{"formula": "Tl3Sc3Te2Se4", "sg": "C2/m", "xc": "r²SCAN", "density [g/cm^3]": 6.49, "formation energy ΔEcp relative to the most competing phases [meV atom⁻¹]": 13, "atomization energy per atom [eV/atom]": 4.07}
{"formula": "NdScTe6", "sg": "Pmmn", "xc": "r²SCAN+rVV10, from the optical spectrum", "free-carrier plasma frequency ωp [eV]": 5.97}
{"formula": "Ca2AgO3", "sg": "P-1", "xc": "r²SCAN", "εs": 19.0}
{"formula": "LiBiI4", "sg": "P2/m", "xc": "r²SCAN", "electronic contribution to the dielectric constant": 5.29}
{"formula": "Ba3Sn2SbO9 (10-12) surface", "sg": "P-3m1", "xc": "r²SCAN", "surface formation energy [J m⁻²]": 0.88}
{"formula": "NaSiN", "sg": "R3m", "xc": "HSE06+D3", "calculated min. direct gap [eV]": 2.61, "density [g/cm^3]": 2.99, "formation energy ΔEcp relative to the most competing phases [meV atom⁻¹]": 274}
{"formula": "CsCd2InTe4 (0001) surface", "sg": "P3121", "xc": "r²SCAN", "surface formation energy [J m⁻²]": 0.16}
{"formula": "Ra3Bi4O12", "sg": "Im-3m", "case": "spin-orbit: if heavy", "xc": "Eliashberg theory (on r²SCAN's linear response, with PBEsol's spin-orbit correction)", "isotropic Migdal–Eliashberg critical temperature [K]": 3.7, "anisotropic Migdal–Eliashberg critical temperature Tc (r²SCAN, SOC-corrected where applicable) [K]": 3.8, "electron-phonon interaction constant λ": 0.51, "r2SCAN logarithmically averaged phonon energy ħω_log, with the spin-orbit coupling correction if any [meV]": 42.8, "r2SCAN electronic specific heat coefficient γ, including any spin-orbit correction [mJ/(mol K²)]": 5.51, "clean-limit London penetration depth (r2SCAN, with any spin-orbit correction) [nm]": 78}
{"formula": "HgP2", "sg": "P63/mmc", "xc": "G0W0 with spin-orbit coupling", "calculated bandgap [eV]": 0.75}
{"formula": "MgPa2O6", "sg": "Immm", "xc": "HSE", "magnetization M [Bohr magnetons per atom]": 0.00}
{"formula": "Tl4CaO3", "sg": "Cc", "xc": "r²SCAN", "density [g/cm^3]": 7.37, "formation energy ΔEcp relative to the most competing phases [meV atom⁻¹]": 178, "atomization energy per atom [eV/atom]": 3.50}
{"formula": "BaTb2S4", "sg": "Pnma", "xc": "r²SCAN+rVV10 with independent particles and HSE06's gap", "spread of the absorption onset energy E_onset between polarisations [eV]": 0.32, "independent-particle electronic dielectric constant": 5.54, "photovoltaic efficiency limit for an absorber thickness of 500 nm [%]": 2.5, "abs. coeff. (589 nm) [per μm]": 0.00}
{"formula": "NdRhSe", "sg": "P63/mmc", "xc": "r²SCAN", "K0 [GPa]": 113}
{"formula": "Al2GeTe", "sg": "I-42d", "case": "temperature: 300", "xc": "r²SCAN", "lattice thermal conductivity along the c axis at 300 K (BTE, r2SCAN) [W/(m·K)]": 21.44, "r2SCAN gain in phonon thermal conductivity at 300 K with all elements monoisotopic [%]": 5.5}
{"formula": "Zr4Mo", "sg": "I4/m", "xc": "r²SCAN, for the best-conducting or the mean polarisation", "remark": "above a zero of ε1 at 1.83 eV that is too damped to count", "energy ħω_pl of the lowest plasma resonance (highest-conductivity or mean polarisation) [eV]": 9.18}
{"formula": "Co2NiPt", "sg": "Cmcm", "xc": "r²SCAN", "volume per atom [Å³ per atom]": 12.0}